WC predicts that Ru5Rh3 [Im-3m] has a total magnetic moment per atom of 0.17 μB/atom.
r2SCAN predicts that Cu3CoF6 [P21/c] has a total magnetic moment per atom of 0.00 μB/atom.
r2SCAN predicts that SrFePO$_5$ [#5] has a total magnetic moment per atom of 0.21 μB/atom.
PBE gives HfTi$_2$TaO$_8$ [#47] a total magnetic moment per atom of 0.05 μB/atom.
LDA gives TiCrC [#156] (using the TiWC cell parameters) a total magnetic moment per atom of 0.19 μB/atom.
r2SCAN gives Mg$_3$FeCoO$_6$ [#167] a total magnetic moment per atom of 0.45 μB/atom.
PBEsol gives Mn$_2$RuPtP$_2$ [#31] a total magnetic moment per atom of 1.01 μB/atom.
PBEsol predicts that LaFeO3 [Pnma] (+2.25% biaxial strain in the (010) plane, other dimensions held) has a total magnetic moment per atom of 0.64 μB/atom. As measured, unstrained LaFeO3 (orthorhombic perovskite, Pnma) has a saturation moment per atom of 0.0088 μB (single crystal, in a saturating field, weak ferromagnetic moment of canted antiferromagnet, bulk).
PBE gives Mn$_6$ZnGe [#123] (using the Mn$_6$SnGe cell parameters) a total magnetic moment per atom of 1.77 μB/atom.
PBEsol gives antiperovskite Fe$_2$Ni$_2$N [#123] (-1.2% (001) biaxial strain) a total magnetic moment per atom of 1.25 μB/atom.
HSE06 gives CuCdZn$_4$O$_6$ [#8] a total magnetic moment per atom of 0.08 μB/atom.
vdW-DF predicts that Fe$_6$CoNi [#38] (+1% (001) biaxial strain) has a total magnetic moment per atom of 2.18 μB/atom.
PBE gives ZnMn3O7 [R-3] a total magnetic moment per atom of 0.82 μB/atom.
r2SCAN gives Li5Mn2Ni5O12 [C2] a total magnetic moment per atom of 0.62 μB/atom.
PBE predicts that NiCoAl [#216] (-1.5% (001) biaxial strain) (remark: doubtful) has a total magnetic moment per atom of 0.44 μB/atom.
PBE+U predicts that Ca$_4$Mn$_6$WO$_{16}$ [#42] has a total magnetic moment per atom of 0.00 μB/atom.